Relaxed structures from a DFT study of Mg on In's site at the In core of the 30° Shockley partial in InP (F-43m)

They can include metastable forms and reference structures, such as a clean host or a free molecule. Learned potentials proposed many of the starting structures, and made any amorphous part.

The defect in the dipole's cell (In287MgP288, charge -1), relaxed in r2SCAN:
576
Lattice="22.3452 -20.4671 0.9988 21.172 20.4671 -0.9253 0 0 16.707" pbc="T T T"
P 13.004 9.789 -0.402
P 27.513 9.781 -0.254
In 15.432 10.629 -0.274
In 29.909 10.642 -0.338
P 15.463 13.193 -0.253
P 17.894 6.389 -0.222
P 25.144 6.376 -0.186
In 20.311 7.228 -0.186
In 27.546 7.228 -0.248
P 20.283 9.784 -0.206
In 22.695 10.631 -0.201
P 22.697 13.187 -0.166
In 17.886 14.043 -0.176
In 25.103 14.038 -0.2
P 22.813 2.969 -0.097
In 17.968 3.836 -0.147
In 25.214 3.822 -0.121
P 17.958 16.604 -0.083
P 25.129 16.592 -0.119
In 20.385 17.47 -0.063
In 15.858 0.442 0.041
In 22.949 0.416 0.043
P 13.52 -0.48 0.143
In 20.705 -2.981 0.177
In 13.548 -3.032 0.294
In 28.003 -2.987 0.252
P 30.529 -7.228 0.397
P 32.981 -3.739 0.388
In 11.177 -6.562 0.482
In 32.946 -6.323 0.492
P 11.225 -4.049 0.493
P 8.739 -7.284 0.62
In 6.346 -3.003 0.736
In 35.444 -2.965 0.81
P 6.39 -0.442 0.871
In 4.057 0.47 0.987
P 35.701 -0.436 1.149
P 42.95 -0.438 1.096
In 40.557 0.426 1.161
P 4.403 3.004 1.238
In 6.859 3.831 1.303
P 6.92 6.389 1.419
Mg 33.544 0.664 1.496
In 35.945 3.929 1.472
P 35.982 6.468 1.538
P 9.972 -0.636 1.64
In 9.36 7.203 1.619
P 11.891 2.922 1.72
P 33.571 3.106 1.694
In 31.15 7.288 1.714
P 31.134 9.831 1.736
In 11.793 10.666 1.669
In 14.301 3.824 1.85
P 14.243 6.382 1.768
P 28.762 6.4 1.837
P 16.652 9.787 1.825
In 26.309 10.631 1.841
In 28.809 3.846 1.884
P 21.524 6.379 1.91
In 16.666 7.227 1.856
In 23.933 7.227 1.9
P 23.903 9.782 1.885
In 19.072 10.632 1.881
P 19.091 13.191 1.913
P 26.304 13.185 1.873
In 21.505 14.044 1.932
P 19.186 2.976 1.963
P 26.424 2.97 1.974
In 21.595 3.824 1.98
P 21.566 16.603 2.02
In 23.977 17.469 1.996
P 24.189 -0.439 2.13
P 31.43 -0.407 2.137
In 12.243 0.412 2.146
In 19.349 0.428 2.142
In 26.588 0.417 2.107
In 21.941 -16.616 2.238
P 16.95 -0.427 2.19
P 19.532 -17.481 2.28
P 22.007 -14.058 2.328
In 24.424 -13.208 2.336
In 21.999 -6.388 2.341
P 21.933 -3.833 2.269
In 17.103 -2.978 2.301
In 24.346 -2.991 2.281
In 17.217 -13.174 2.382
P 17.207 -10.625 2.418
P 24.446 -10.648 2.37
In 19.616 -9.784 2.37
In 26.868 -9.806 2.418
P 19.587 -7.23 2.356
P 26.859 -7.244 2.39
In 14.754 -6.401 2.445
P 14.71 -3.847 2.407
P 29.245 -3.835 2.369
In 31.66 -2.94 2.413
In 29.283 -6.397 2.466
In 9.962 -3.099 2.479
P 31.725 -10.686 2.565
In 12.376 -9.812 2.561
P 12.357 -7.265 2.606
P 34.158 -7.223 2.606
In 7.532 -6.433 2.715
In 36.592 -6.408 2.825
P 7.559 -3.884 2.775
In 7.822 0.43 2.804
P 36.647 -3.843 2.91
In 39.089 -3.002 3.004
P 2.971 -0.438 3.096
P 39.296 -0.441 3.219
In 0.585 0.437 3.151
In 36.916 0.459 3.232
P 8.133 2.929 3.374
P 37.102 3.007 3.538
In 34.776 7.272 3.647
In 10.592 3.722 3.75
P 10.583 6.309 3.73
In 32.348 3.941 3.751
P 32.357 6.475 3.797
In 12.999 7.21 3.839
P 13.005 9.786 3.777
In 29.923 10.664 3.831
In 27.548 7.245 3.925
P 27.523 9.798 3.921
In 15.429 10.635 3.904
P 15.454 13.202 3.925
P 15.528 2.971 3.976
P 30.001 3.004 3.988
In 17.952 3.817 4.035
P 17.888 6.375 3.956
P 25.149 6.383 3.987
In 20.305 7.223 3.993
P 20.286 9.781 3.97
In 22.698 10.634 3.977
P 22.714 13.193 4.009
In 17.879 14.042 4
In 25.123 14.053 3.976
In 30.134 0.455 4.131
P 22.815 2.971 4.076
In 25.211 3.829 4.051
P 17.941 16.604 4.091
P 25.19 16.613 4.056
In 20.364 17.465 4.114
P 20.585 -0.437 4.217
P 27.769 -0.447 4.231
In 15.66 0.426 4.24
In 22.976 0.42 4.204
P 23.129 -17.473 4.325
In 25.551 -16.612 4.334
In 18.338 -16.61 4.375
P 25.626 -14.055 4.43
In 20.803 -13.2 4.421
P 23.21 -7.238 4.437
In 18.378 -6.392 4.448
P 18.319 -3.84 4.382
P 25.572 -3.841 4.388
In 20.72 -2.988 4.352
In 27.992 -2.998 4.43
P 13.222 -0.436 4.37
P 18.391 -14.052 4.462
In 28.053 -13.212 4.499
P 20.814 -10.642 4.457
P 28.087 -10.649 4.518
In 16.002 -9.796 4.519
In 23.23 -9.796 4.455
P 15.975 -7.247 4.516
In 25.63 -6.4 4.466
In 13.478 -2.983 4.474
P 13.6 -10.655 4.616
In 30.515 -9.806 4.634
P 30.523 -7.231 4.577
P 32.96 -3.755 4.563
In 11.113 -6.354 4.668
In 32.944 -6.343 4.67
P 11.06 -3.766 4.688
P 8.732 -7.254 4.794
In 6.434 -2.998 4.905
In 35.409 -2.996 4.992
P 6.735 -0.44 4.997
In 4.292 0.429 5.131
P 35.696 -0.431 5.346
P 42.86 -0.44 5.271
In 40.473 0.437 5.33
P 4.442 2.983 5.405
In 6.884 3.816 5.459
P 6.932 6.379 5.582
In 35.979 3.916 5.658
P 35.972 6.455 5.731
In 9.365 7.203 5.788
In 11.794 10.666 5.846
In 33.528 0.677 5.858
P 11.843 2.885 5.926
P 33.55 3.164 5.875
P 14.231 6.359 5.95
In 31.138 7.295 5.89
P 31.129 9.836 5.906
In 14.273 3.793 6.04
P 28.752 6.406 6.013
In 16.656 7.216 6.031
P 16.649 9.779 5.998
In 26.307 10.625 6.019
P 19.192 2.975 6.136
P 26.407 2.972 6.149
In 28.786 3.856 6.067
P 21.527 6.376 6.086
In 23.935 7.223 6.077
P 23.902 9.777 6.062
In 19.07 10.627 6.055
P 19.093 13.188 6.083
P 26.299 13.177 6.057
In 21.508 14.045 6.101
In 21.601 3.822 6.156
P 21.572 16.604 6.181
In 23.983 17.479 6.151
P 16.97 -0.436 6.287
P 24.153 -0.446 6.315
P 31.353 -0.44 6.276
In 19.364 0.425 6.279
In 26.538 0.42 6.291
In 21.924 -16.612 6.417
P 19.509 -17.476 6.458
P 21.997 -14.055 6.505
In 24.414 -13.2 6.515
P 24.442 -10.642 6.546
P 19.581 -7.235 6.541
In 21.993 -6.393 6.522
P 14.71 -3.856 6.534
P 21.926 -3.838 6.454
In 17.102 -2.987 6.457
In 24.337 -2.997 6.461
In 17.21 -13.182 6.564
P 17.201 -10.631 6.605
In 19.612 -9.789 6.552
In 26.866 -9.803 6.598
P 26.859 -7.241 6.568
In 14.758 -6.409 6.602
In 29.282 -6.395 6.648
P 29.244 -3.827 6.552
In 31.677 -2.991 6.62
In 12.102 0.4 6.566
P 31.726 -10.687 6.739
In 12.374 -9.819 6.696
P 12.359 -7.274 6.694
P 34.157 -7.223 6.787
In 7.527 -6.449 6.904
In 9.928 -3.096 6.915
In 36.587 -6.395 7.005
P 7.529 -3.904 6.996
P 36.63 -3.824 7.098
In 39.081 -3.002 7.182
P 2.993 -0.425 7.179
In 7.683 0.449 7.227
In 0.597 0.438 7.258
P 39.267 -0.441 7.408
In 36.888 0.463 7.524
P 8.09 2.967 7.576
P 9.932 -0.628 7.745
P 37.091 3.011 7.742
In 34.764 7.296 7.838
In 10.563 3.743 7.942
P 10.575 6.324 7.909
In 32.324 3.95 7.999
P 32.347 6.485 7.966
In 12.996 7.214 8.015
P 13.005 9.789 7.954
In 29.909 10.641 8.009
P 17.896 6.387 8.131
In 27.543 7.229 8.114
P 20.285 9.783 8.147
P 27.512 9.781 8.102
In 15.431 10.635 8.075
P 15.461 13.202 8.092
P 15.559 2.974 8.15
P 29.98 3.006 8.156
In 17.97 3.834 8.208
In 25.212 3.821 8.241
P 25.143 6.375 8.169
In 20.313 7.227 8.169
In 22.697 10.629 8.153
P 22.698 13.185 8.186
In 17.888 14.043 8.172
In 25.104 14.037 8.153
P 25.13 16.591 8.233
In 30.104 0.464 8.327
P 22.811 2.967 8.259
P 17.959 16.604 8.255
In 20.385 17.471 8.283
P 20.541 -0.432 8.403
P 27.742 -0.448 8.383
In 15.861 0.441 8.396
In 22.945 0.414 8.394
P 23.133 -17.475 8.488
In 25.559 -16.614 8.491
In 20.703 -2.984 8.53
P 13.523 -0.48 8.497
In 18.33 -16.611 8.562
P 18.388 -14.055 8.642
P 25.629 -14.058 8.594
In 20.8 -13.203 8.601
P 20.815 -10.646 8.636
In 23.23 -9.8 8.635
P 23.211 -7.242 8.615
In 18.364 -6.386 8.627
In 25.628 -6.402 8.645
P 18.296 -3.831 8.561
P 25.567 -3.844 8.564
In 13.549 -3.033 8.648
In 27.984 -2.995 8.614
In 28.06 -13.225 8.666
P 28.088 -10.658 8.692
In 15.986 -9.788 8.699
P 15.956 -7.235 8.696
P 13.574 -10.62 8.794
In 30.515 -9.809 8.81
P 30.524 -7.233 8.755
In 11.177 -6.564 8.835
P 11.226 -4.05 8.847
P 32.975 -3.757 8.759
In 32.946 -6.343 8.854
P 8.739 -7.285 8.971
In 6.347 -3.004 9.089
In 35.416 -2.927 9.19
P 6.392 -0.443 9.221
In 4.059 0.471 9.335
P 42.936 -0.435 9.427
In 40.539 0.429 9.481
P 35.588 -0.379 9.567
P 4.405 3.004 9.59
In 6.86 3.832 9.656
P 6.921 6.389 9.772
In 35.92 3.898 9.86
P 35.968 6.444 9.903
P 9.973 -0.637 9.992
In 9.361 7.203 9.973
In 11.795 10.666 10.026
P 11.892 2.922 10.074
P 33.515 3.131 10.05
P 14.244 6.382 10.121
In 31.139 7.3 10.071
P 31.13 9.841 10.086
In 14.302 3.823 10.204
P 28.76 6.392 10.195
In 16.667 7.228 10.207
P 16.652 9.787 10.173
P 23.904 9.781 10.24
In 19.072 10.632 10.232
In 26.31 10.631 10.198
P 26.304 13.185 10.228
P 19.188 2.976 10.318
P 26.425 2.969 10.334
In 21.598 3.822 10.338
In 28.816 3.836 10.28
P 21.526 6.377 10.265
In 23.935 7.225 10.258
P 19.091 13.192 10.262
In 21.505 14.045 10.282
In 23.977 17.47 10.346
P 31.255 -0.454 10.397
P 21.565 16.604 10.367
P 16.954 -0.426 10.545
P 24.171 -0.443 10.488
In 12.244 0.412 10.5
In 19.354 0.427 10.499
In 26.564 0.417 10.475
P 19.521 -17.481 10.63
In 21.933 -16.618 10.588
P 21.926 -3.838 10.623
In 24.338 -2.995 10.638
P 22.002 -14.06 10.68
In 17.202 -13.186 10.742
In 24.421 -13.211 10.69
P 24.442 -10.652 10.724
In 19.61 -9.79 10.725
P 26.853 -7.25 10.744
P 19.582 -7.236 10.711
In 21.993 -6.392 10.696
P 29.226 -3.844 10.729
In 17.104 -2.978 10.655
In 33.499 0.666 10.699
P 17.201 -10.635 10.774
In 26.864 -9.811 10.772
In 14.754 -6.401 10.799
In 29.275 -6.404 10.824
P 14.711 -3.847 10.761
In 9.962 -3.099 10.832
In 31.642 -2.962 10.777
P 31.726 -10.686 10.919
In 12.375 -9.812 10.917
P 12.358 -7.265 10.96
P 34.163 -7.223 10.966
In 7.532 -6.434 11.067
P 7.558 -3.885 11.128
In 36.596 -6.401 11.173
In 7.82 0.429 11.156
P 36.659 -3.837 11.253
In 39.106 -3.009 11.353
P 2.97 -0.437 11.44
In 0.584 0.438 11.485
P 39.361 -0.456 11.557
In 36.975 0.385 11.642
P 8.132 2.928 11.728
P 37.096 2.964 11.902
In 34.776 7.277 12.013
In 10.592 3.722 12.103
P 10.583 6.308 12.083
P 13.006 9.785 12.132
In 32.381 3.992 12.181
P 32.348 6.518 12.154
In 12.999 7.21 12.193
In 29.922 10.666 12.187
P 15.528 2.971 12.33
P 30.042 2.971 12.346
P 17.887 6.377 12.309
P 25.152 6.38 12.345
In 20.305 7.225 12.346
In 27.553 7.24 12.287
P 20.285 9.783 12.324
P 27.524 9.794 12.277
In 15.431 10.632 12.253
In 22.698 10.636 12.33
P 15.458 13.196 12.269
In 25.121 14.055 12.33
P 22.821 2.971 12.435
In 17.953 3.819 12.389
In 25.22 3.825 12.417
P 22.712 13.196 12.362
In 17.882 14.038 12.354
P 17.949 16.597 12.444
P 25.186 16.616 12.409
In 30.136 0.397 12.543
In 20.369 17.464 12.465
P 27.748 -0.45 12.59
P 20.59 -0.435 12.577
In 15.661 0.426 12.594
In 22.982 0.42 12.573
P 23.127 -17.472 12.672
In 18.317 -16.621 12.729
In 25.55 -16.611 12.684
P 18.32 -3.838 12.737
P 25.565 -3.846 12.743
In 20.721 -2.987 12.708
P 13.223 -0.435 12.723
P 18.389 -14.06 12.815
P 25.628 -14.054 12.782
In 20.799 -13.205 12.774
P 20.812 -10.646 12.811
In 23.228 -9.799 12.809
P 23.207 -7.241 12.791
In 18.379 -6.391 12.803
In 25.627 -6.403 12.822
In 13.478 -2.983 12.827
In 27.983 -2.997 12.795
In 28.055 -13.21 12.852
P 28.09 -10.646 12.871
In 16.004 -9.793 12.875
P 15.977 -7.244 12.87
P 30.532 -7.223 12.929
P 32.989 -3.728 12.913
P 13.603 -10.65 12.971
In 30.519 -9.799 12.987
In 11.113 -6.352 13.021
In 32.951 -6.316 13.023
P 11.059 -3.764 13.041
P 8.732 -7.252 13.148
In 6.431 -2.998 13.259
P 6.73 -0.44 13.35
In 35.46 -2.972 13.354
In 4.285 0.429 13.482
In 33.611 0.661 13.508
P 42.896 -0.444 13.618
In 40.518 0.436 13.677
P 35.862 -0.469 13.783
P 4.44 2.984 13.757
In 6.881 3.816 13.812
P 6.931 6.379 13.935
In 35.962 3.901 14.016
P 35.983 6.448 14.084
In 9.364 7.204 14.141
P 33.574 3.114 14.239
In 11.793 10.671 14.198
P 11.842 2.884 14.28
P 14.231 6.359 14.303
In 31.135 7.307 14.255
P 31.128 9.847 14.265
In 14.272 3.793 14.394
In 28.827 3.83 14.42
P 21.527 6.378 14.439
P 28.76 6.39 14.368
In 16.655 7.217 14.384
In 23.935 7.224 14.43
P 16.648 9.779 14.351
P 23.901 9.779 14.415
In 19.068 10.628 14.41
In 26.307 10.626 14.372
P 19.091 13.189 14.44
P 26.297 13.179 14.41
P 19.192 2.977 14.49
P 26.431 2.972 14.509
In 21.601 3.824 14.51
In 21.506 14.046 14.456
P 21.57 16.605 14.539
In 23.981 17.48 14.507
P 16.97 -0.434 14.642
P 31.503 -0.365 14.627
In 19.364 0.427 14.635
P 24.174 -0.44 14.683
In 26.568 0.42 14.67
P 19.515 -17.475 14.803
In 21.926 -16.611 14.766
P 21.929 -3.835 14.809
In 17.102 -2.985 14.811
In 24.341 -2.993 14.818
P 22.003 -14.053 14.856
In 17.213 -13.181 14.918
In 24.418 -13.197 14.867
P 24.447 -10.639 14.899
In 19.615 -9.787 14.906
P 19.584 -7.233 14.895
P 26.868 -7.234 14.92
In 21.996 -6.39 14.877
P 14.71 -3.854 14.888
P 29.267 -3.812 14.899
In 31.691 -2.907 14.947
In 12.098 0.399 14.918
P 17.206 -10.63 14.959
In 12.374 -9.814 15.049
In 26.871 -9.796 14.951
P 12.359 -7.269 15.048
In 14.759 -6.406 14.955
In 29.292 -6.378 14.997
P 31.727 -10.686 15.092
P 34.158 -7.218 15.138
In 7.526 -6.449 15.26
P 7.528 -3.903 15.35
In 9.926 -3.094 15.269
In 36.597 -6.418 15.357
P 36.662 -3.861 15.445
In 39.099 -3.003 15.539
P 2.995 -0.425 15.538
In 0.599 0.438 15.621
In 7.679 0.448 15.581
P 39.373 -0.453 15.77
In 37.006 0.443 15.875
P 8.087 2.966 15.929
P 9.929 -0.627 16.099
P 37.12 3.003 16.088
In 34.767 7.303 16.177
In 10.561 3.743 16.295
In 32.382 3.94 16.341
P 10.573 6.323 16.262
P 32.358 6.482 16.317
In 12.995 7.214 16.367
P 15.558 2.975 16.503
P 30.026 2.996 16.518
P 27.825 -0.434 16.749
In 30.221 0.441 16.707
P 23.133 -17.473 16.841
In 25.558 -16.614 16.844
P 20.545 -0.429 16.758
In 18.343 -16.609 16.914
P 25.63 -14.056 16.948
P 18.298 -3.828 16.915
P 25.582 -3.835 16.916
P 18.402 -14.051 16.993
In 20.809 -13.198 16.954
In 28.061 -13.222 17.019
P 28.091 -10.655 17.045
P 20.822 -10.641 16.989
In 15.99 -9.784 17.05
In 23.236 -9.793 16.987
P 15.958 -7.231 17.049
P 23.219 -7.236 16.968
In 18.366 -6.383 16.98
In 25.637 -6.393 16.996
P 13.577 -10.613 17.145
In 30.517 -9.804 17.162
